DFT results

According to r2SCAN, wurtzite ZnO with Mg on 33.3% of the cation sites ((0001) film at +2% biaxial strain, one quasi-random Zn32Mg16O48 cell) (remark: not checked against measurements) has an open-circuit longitudinal sound velocity along the c axis of 6.37 km/s. According to r2SCAN, wurtzite Al0.75Sc0.25N with Hf on 8.33% of the cation sites and C on 8.33% of the anion sites (stress-free, one quasi-random Al32Sc12Hf4C4N44 cell) has an open-circuit longitudinal sound velocity along the c axis of 8.16 km/s. At the HSE06 level, wurtzite Zn0.67Mg0.33O with Y on 8.33% of the cation sites and compensating vacancies on 4.17% of the cation sites (stress-free, one quasi-random Zn26Mg16Y4O48 cell) (remark: not checked against measurements) shows an open-circuit longitudinal sound velocity along the c axis of 6.35 km/s. At the HSE06 level, Mg and W co-doped wurtzite AlN (25% and 8.33% of cation sites, respectively) (no applied stress, one SQS realization with cell contents Al32Mg12W4N48) shows an open-circuit longitudinal sound velocity along the c axis of 8.36 km/s. According to HSE06, cadmium-doped wurtzite ZnO (33.3% of cation sites) (no applied stress, one SQS realization with cell contents Zn32Cd16O48) (remark: not checked against measurements) has an open-circuit longitudinal sound velocity along the c axis of 5.66 km/s. According to HSE06, Ga and Y co-doped wurtzite AlN (12.5% and 12.5% of cation sites, respectively) (no applied stress, one SQS realization with cell contents Al36Ga6Y6N48) has an open-circuit longitudinal sound velocity along the c axis of 9.15 km/s. At the r2SCAN+rVV10 level, Zn and Hf co-doped wurtzite AlN (16.7% and 16.7% of cation sites, respectively) ((0001) thin film under 0% biaxial strain, one quasirandom Al32Zn8Hf8N48 supercell) (remark: not checked against measurements) shows an open-circuit longitudinal sound velocity along the c axis of 7.56 km/s. According to HSE06, Zn and Zr co-doped wurtzite AlN (12.5% and 12.5% of cation sites, respectively) (no applied stress, one SQS realization with cell contents Al36Zn6Zr6N48) has an open-circuit longitudinal sound velocity along the c axis of 8.75 km/s.